Calculations on Hf4TiSi5 [Immm] with DFT (LDA) yield a DOS within ~0.2 eV of EF of 0.264 states/eV per atom.
Calculations on ErNi4Au [F-43m] with DFT-PBE yield a DOS within ~0.2 eV of EF of 2.538 states/eV per atom, a spin polarization near the Fermi level of -78.70 % and a maximum local spin moment of 2.657 Bohr magnetons.